Simulation summary

Crystal; Symmetry; Case; Method; Remark; Result
LaAsS2; P1; on the lattice of ScAsS2; HISS; -; theoretical VBM–CBM gap 0.30 eV
Br4OTlW; C2/m, monoclinic; -0.8% equibiaxial strain in (100); v2-sregTM; -; density of states within about 0.2 eV of the Fermi energy 0.879 states/eV per atom
HfPtS8V2; C2/m, monoclinic; -; SevenNet-0 (machine-learned potential); without LO-TO splitting; highest-frequency Γ mode without LO–TO splitting 319 cm⁻¹
Al2As6Ga5P; R3m, rhombohedral; -; PBEsol; without LO-TO splitting; highest-frequency Γ mode without LO–TO splitting 379 cm⁻¹
NiSi4Ti; P4/mmm, tetragonal; +0.8% equibiaxial strain in (100); r²SCAN; -; average volume per atom 14.7 Å³ per atom
CaGeS4Zn; I-4, tetragonal; -; PBEsol; -; theoretical direct band gap 1.687 eV
TlInBi2S4; R-3m; 1 + 1 superlattice; r²SCAN; -; "ρ_calc 6.708 g/cc; mean nearest-neighbour distance 2.926 Å; unit-cell edge length a 4.118 Å; lattice parameter c 43.77 Å; average bond length from Tl to its 6 closest atoms 3.205 Å; average bond length from In to its 6 closest atoms 3.099 Å"
Sn4SeS3; Cm; -; CHGNet 0.3.0 (machine-learned potential); -; energy relative to the composition-weighted average of SnS and SnSe in their I4/m forms -2.225 meV atom⁻¹
Cu2HgS4Sn; I-42m, tetragonal; -; LDA; -; average volume per atom 20.2 Å³ per atom
BaCa3Te4; P4/mmm, tetragonal; 2 GPa; HSE06; -; theoretical VBM–CBM gap 2.06 eV
Cl4SeTe3Zr2; Cm, monoclinic; +3% shear, axes [100] and [010]; PBEsol; doubtful: it relaxed to a cell whose proportions differ from the given one's by over 8%; lowest optical phonon frequency at Γ (imaginary shown as negative) 57.19 cm⁻¹
Mg3Mn3Se4Te2; P3m1, trigonal; +2% equibiaxial strain in (0001); r²SCAN; "not the ground state; without LO-TO splitting"; highest-frequency Γ mode without LO–TO splitting 301 cm⁻¹